[PBEsol] LiAgGa2Se4 [#82] (remark: doubtful): mean clamped-ion dielectric constant = 7.509, long-wavelength index of refraction (isotropic average) = 2.740
[MACE-MPA-0 (machine-learned potential)] Co2C [#58], uniaxially strained by +2.4% along [100], zero transverse strain (remark: without LO-TO splitting): maximum zone-center phonon frequency (no LO-TO splitting) = 494 cm⁻¹